{"compound": "LiPdCd2", "space_group": "Fm-3m", "method": "DFT (r2SCAN)", "hyperbolic bandwidth [eV]": 0.00, "CIELAB chroma C*ab": 34, "lightness in CIE L*a*b* colour space": 92, "redness (a*)": -2, "color coordinate b*": 34, "minimum ħω_p over polarizations [eV]": 8.04}
{"compound": "CsNa2LuF6", "space_group": "P21", "method": "DFT (r2SCAN)", "remark": "without LO-TO splitting", "ω_max(Γ) [cm⁻¹]": 488}
{"compound": "ZnGa2Se4", "space_group": "Pmm2", "method": "G0W0 from r²SCAN (with r²SCAN's spin-orbit coupling added)", "computed lowest direct energy gap at the G0W0 level including spin–orbit interaction [eV]": 1.67, "computed minimum direct gap minus fundamental gap from G0W0 with spin-orbit coupling [eV]": 0.02}
{"compound": "ZnMg4Sr", "space_group": "Cmcm, no. 63", "method": "DFT (r2SCAN)", "formation energy [eV atom⁻¹]": -0.10}
{"compound": "Bi2Ba2O2Se3", "space_group": "C2/m, no. 12", "method": "G0W0 from r²SCAN (with r²SCAN's spin-orbit coupling added)", "computed lowest direct energy gap at the G0W0 level including spin–orbit interaction [eV]": 1.85, "computed minimum direct gap minus fundamental gap from G0W0 with spin-orbit coupling [eV]": 0.00}
{"compound": "GaLiK2F6", "space_group": "Fm-3m, no. 225", "system": "carriers: electrons", "method": "PBEsol, with HSE06's band energies", "electron mobility μe along the most favorable axis, from full electron–phonon matrix elements [cm²/Vs]": 20, "electron mobility weighted by the density-of-states effective mass to the power 3/2 [cm²/Vs]": 10, "electron transport lifetime τtr [fs]": 7, "acoustic-mode share of the resistance to electron transport, to the nearest 5 percent [%]": 0.0, "n-type density-of-states effective mass from HSE06 bands [mₑ]": 0.64}
{"compound": "Na3O(NO2)", "space_group": "Cmm2", "method": "DFT (r2SCAN)", "net magnetization [Bohr magnetons per atom]": 0.00}
{"compound": "ZnLu2Se4", "space_group": "Fd-3m, no. 227", "method": "r²SCAN+rVV10", "net magnetization [Bohr magnetons per atom]": 0.00}
{"compound": "W2LiNaN2F8", "space_group": "C2, no. 5", "method": "DFT (r2SCAN)", "volume per atom [Å³/atom]": 13.7}
{"compound": "Sn2Pd2Ba", "space_group": "P4/nmm, no. 129", "method": "DFT (r2SCAN)", "formation energy [eV atom⁻¹]": -0.75}
{"compound": "K4HfO4", "space_group": "C2/c", "method": "hybrid DFT (HSE06)", "computed band gap Eg [eV]": 4.60}
{"compound": "InAgTe", "space_group": "Pnma, no. 62", "method": "DFT (r2SCAN)", "remark": "without LO-TO splitting", "ω_max(Γ) [cm⁻¹]": 149}
{"compound": "ZrCuSiAs", "space_group": "P4/nmm", "method": "r²SCAN+rVV10", "volume per atom [Å³/atom]": 16.0}
{"compound": "KCsTeS2", "space_group": "Cmc2_1, no. 36", "method": "r²SCAN+rVV10", "volume per atom [Å³/atom]": 32.7}
{"compound": "WTiNa2O6", "space_group": "R3, no. 146", "method": "DFT (PBE)", "calculated density [g/cm3]": 5.33, "decomposition energy ΔEd (compound minus competing phases) [meV/atom]": 33, "cohesive energy of the solid [eV atom⁻¹]": 5.86}
{"compound": "Sr2CuAsF2", "space_group": "P63/mmc", "method": "hybrid DFT (HSE06)", "computed minimum direct energy gap [eV]": 1.14}
{"compound": "TiAc2Ge2O9", "space_group": "I222, no. 23", "method": "DFT (r2SCAN)", "calculated density [g/cm3]": 6.97, "decomposition energy ΔEd (compound minus competing phases) [meV/atom]": 92, "cohesive energy of the solid [eV atom⁻¹]": 6.07}
{"compound": "gallium monoselenide (GaSe)", "space_group": "C2/m, no. 12", "method": "r²SCAN+rVV10 with independent particles and HSE06's gap", "high-frequency dielectric constant ε∞ in the independent-particle approximation": 7.21, "spread of the absorption onset energy E_onset between polarisations [eV]": 0.86, "maximum theoretical power conversion efficiency (PCE) of a solar absorber layer 500 nm thick [%]": 14.7, "linear absorption coefficient at a wavelength of 589 nm [per μm]": 0.00, "experiment": "GaSe (phase not stated): electronic permittivity 7 (single crystal, optical dielectric constant)"}
{"compound": "NeP2", "space_group": "P63/mmc", "method": "hybrid DFT (HSE06)", "computed band gap Eg [eV]": 2.62}
{"compound": "Sn3AgP4", "space_group": "Pm-3m, no. 221", "method": "DFT (r2SCAN)", "volume per atom [Å³/atom]": 20.3}
{"compound": "LiZn2InO4", "space_group": "Pc", "method": "DFT (r2SCAN)", "computed band gap Eg [eV]": 1.64}
{"compound": "Sr2SiSe4", "space_group": "P2_1, no. 4", "method": "at 0 K, r²SCAN+rVV10", "maximum rij^S [pm/V]": 3.72, "maximum clamped electro-optic figure of merit n³r [pm/V]": 42.2, "max. n³r^S/ε (ε parallel to the field) [pm/V]": 2.89}
{"compound": "SnHg2Se4", "space_group": "I-4, no. 82", "method": "r²SCAN with spin-orbit coupling", "valley splitting at the valence band maximum (r2SCAN) [meV]": 0.000}
{"compound": "In2Ti3Li", "space_group": "P2/m, no. 10", "method": "DFT (r2SCAN)", "calculated density [g/cm3]": 5.68, "cohesive energy of the solid [eV atom⁻¹]": 3.61, "density of states at the Fermi level [per eV per atom]": 0.775}